{"formula": "aluminum nitride (AlN)", "case": "substitutional O on the N site adjacent to substitutional S on the N site, charge +1, spin 1/2, about C1 symmetry, nucleus: N with 4 Al at 1.86 to 1.89 Å, 3.29 Å from the atom with the most spin", "xc": "DD-PBE0 on HSE06 geometries", "remark": "this charge is never the stable one", "isotropic ¹⁴N hfcc [MHz]": 29.5, "¹⁴N anisotropic hyperfine constant b (A∥ = a + 2b) [MHz]": 2.68, "¹⁴N quadrupole coupling constant e²qQ/h [MHz]": -0.21, "net unpaired spin inside the atomic Voronoi polyhedron [electrons]": 0.065}
{"formula": "h-boron nitride", "case": "substitutional Be on the B site adjacent to substitutional Be on the B site, at the measured lattice, charge 0, spin 1, about C1 symmetry, nucleus: N with 1 B at 1.42 Å and 2 Be at 1.59 to 1.60 Å, with the most spin", "xc": "DFT-HSE06", "isotropic ¹⁴N hfcc [MHz]": 10.1, "¹⁴N anisotropic hyperfine constant b (A∥ = a + 2b) [MHz]": 17.6, "¹⁴N quadrupole coupling constant e²qQ/h [MHz]": 5.67, "quadrupole asymmetry parameter": 0.28, "net unpaired spin inside the atomic Voronoi polyhedron [electrons]": 0.717, "net s-electron spin within the atom's projector augmented-wave sphere [electrons]": 0.017}
{"formula": "gallium nitride (GaN)", "case": "substitutional Ag on the Ga site, charge -1, spin 1/2, about C3v symmetry, nucleus: N with 3 Ga at 1.92 to 1.93 Å and 1 Ag at 2.14 Å, with the most spin", "xc": "r2SCAN on HSE06 geometries", "remark": "in a test radical the isotropic part was over 25% off the all-electron value", "isotropic ¹⁴N hfcc [MHz]": 39.2, "¹⁴N anisotropic hyperfine constant b (A∥ = a + 2b) [MHz]": 18.6}